| crystal | space group | case | method | remark | result |
|---|---|---|---|---|---|
| aqueous complexation of [Ge(OH)4] by C2H2O4 to produce [Ge(C2O4)(OH)2(H2O)2] | - | ligand, in any protonation state: oxalate | r²SCAN-D4/SMD//B3LYP-D4 with no outer waters | not checked against measurements, and ωB97M-V/SMD's mean absolute error on binding constants is 8.1 log units | log10 of the equilibrium constant at 25 °C -1.3 |
| the reaction MoO* → Mo* + O* on Si-terminated tetragonal MoSi2(112) | - | - | harmonic transition-state theory on r²SCAN+rVV10//rev-vdW-DF2 | the same calculation in rev-vdW-DF2 missed its lab check on barriers; the saddle has no imaginary mode on a rigid slab; a much lower path may exist | log10 of the forward rate constant in s⁻¹ (200 °C) -0.5; log10 of the forward rate constant in s⁻¹ (300 °C) 1.8; log10 of the forward rate constant in s⁻¹ (400 °C) 3.5; log10 of the backward rate constant in s⁻¹ (300 °C, per site at unit coverages) 6.2 |
| Ta2N | P-3m1 | B randomly substituted for N, 3.0 defects per 100 lattice sites, i.e. 9% of the N sublattice, static lattice, directionally averaged | r²SCAN + Kubo-Greenwood on PBEsol geometries | not checked against measurements; the extrapolation to zero broadening is over 20% unsure | residual resistivity 7.7 μΩ cm; residual resistivity per defect concentration 2.5 μΩ cm per % of sites |
| ZnInGaO4 | R3m | H_i defect, ordered cell, defect charge +1, defect density 1e20 cm⁻³, scattering by free carriers not included | HSE06 (partly with r²SCAN force constants) + T-matrix and Boltzmann transport | the same calculation in r2SCAN missed its lab check on dopants that give free carriers; the defect's scattering is probably a little low; the real, disordered material conducts heat much less well; rough, as an atom is too loosely held to be harmonic | mean phonon-defect scattering rate from the force-constant change alone (0.5 THz) 0.074 ns⁻¹; mean phonon-defect scattering rate from the force-constant change alone (1 THz) 1.1 ns⁻¹; mean phonon-defect scattering rate from the force-constant change alone (1.5 THz) 8.5 ns⁻¹; mean phonon-defect scattering rate from the force-constant change alone (2 THz) 39 ns⁻¹; mean phonon-defect scattering rate from the force-constant change alone (3 THz) 71 ns⁻¹; mean phonon-defect scattering rate from the force-constant change alone (4 THz) 63 ns⁻¹ |